Calculated properties

When Sn2Si3C4Ge (R3m, no. 160) (at a pressure of 4.5 GPa) is calculated with HSEsol, the density of states N(E) averaged over approximately EF ± 0.2 eV is 0.087 states/eV per atom.
When SrPt2GeAl (I-4m2, no. 119) is calculated with r²SCAN, the density of states N(E) averaged over approximately EF ± 0.2 eV is 0.440 states/eV per atom, the ħω_p (directional average) is 5.522 eV, the ωp (basal plane) is 6.343 eV, the ħω_p,c is 3.316 eV, the orientation-averaged ρλ product is 12.13 10⁻¹⁶ Ω m² and the bulk resistivity × MFP, basal plane is 9.187 10⁻¹⁶ Ω m².
When CaAg2As2 (I4/mmm, no. 139) is calculated with WC, the density of states N(E) averaged over approximately EF ± 0.2 eV is 0.368 states/eV per atom.
When NbW4Mo (P3m1, no. 156) is calculated with rMS-RPBEl (remark: doubtful), the density of states N(E) averaged over approximately EF ± 0.2 eV is 0.371 states/eV per atom.
We ran LDA on TaNbPt2 (C2/m) (+2.4% biaxial strain in the (001) plane, other dimensions held) and found that its density of states N(E) averaged over approximately EF ± 0.2 eV is 0.883 states/eV per atom.
When Cs2ZnF5 (P4/mmm, no. 123) (ε_biax = +1% in the (001) plane) is calculated with r²SCAN (remark: doubtful: the average over energy may be far from the value at the Fermi level itself, and can even change the other way), the density of states N(E) averaged over approximately EF ± 0.2 eV is 0.872 states/eV per atom.
We ran SCAN+rVV10 on AlZrSiN (P6_3mc, no. 186) (constrained to the AlTiSiN lattice) (remark: doubtful: the average over energy may be far from the value at the Fermi level itself, and can even change the other way) and found that its density of states N(E) averaged over approximately EF ± 0.2 eV is 0.506 states/eV per atom.
When RbNaZnF6 (P312, no. 149) is calculated with optPBE-vdW (remark: doubtful: a missing or small moment may come from starting with too little spin, or none), the density of states N(E) averaged over approximately EF ± 0.2 eV is 2.031 states/eV per atom.
When TaRh (Pnma, no. 62) is calculated with rev-vdW-DF2, the density of states N(E) averaged over approximately EF ± 0.2 eV is 0.611 states/eV per atom.
When Ta2MoCB2 (Pm, no. 6) is calculated with HSE, the density of states N(E) averaged over approximately EF ± 0.2 eV is 0.212 states/eV per atom.
When InGa3NAs3 (Pm, no. 6) (ε_biax = +2% in the (010) plane) is calculated with r²SCAN+D3(BJ), the density of states N(E) averaged over approximately EF ± 0.2 eV is 0.046 states/eV per atom, the ΔE vs. the undeformed cell is 9.161 meV per atom and the mean in-plane normal stress in the tension-positive convention is 3.509 GPa.
When ZnPd2Cu (Fm-3m, no. 225) (ε_biax = -1.6% in the (110) plane) is calculated with HSE03, the density of states N(E) averaged over approximately EF ± 0.2 eV is 0.127 states/eV per atom, the ΔE vs. the undeformed cell is 6.182 meV per atom and the mean in-plane normal stress in the tension-positive convention is -4.691 GPa.
When Rh2CuAl (Fm-3m, no. 225) is calculated with HSE, the density of states N(E) averaged over approximately EF ± 0.2 eV is 0.470 states/eV per atom and the mean carrier speed at the Fermi energy is 7.178 10⁵ m/s.
When MoNi2Al3 (P4/mmm, no. 123) is calculated with optB88-vdW, the density of states N(E) averaged over approximately EF ± 0.2 eV is 0.481 states/eV per atom.
We ran optB88-vdW on Mg6SiAl (P4/mmm, no. 123) (remark: doubtful: the k-mesh, or the interpolation on it, may be too coarse) and found that its density of states N(E) averaged over approximately EF ± 0.2 eV is 0.411 states/eV per atom.
When Sr2Sc (R-3m, no. 166) is calculated with HSE, the density of states N(E) averaged over approximately EF ± 0.2 eV is 1.581 states/eV per atom, the mean carrier speed at the Fermi energy is 1.873 10⁵ m/s, the shear modulus (VRH average) is 6.19 GPa, the VRH-averaged elastic modulus E is 16.57 GPa, the elastic stiffness coefficient c11 is 24.99 GPa and the elastic stiffness coefficient c12 is 14.39 GPa.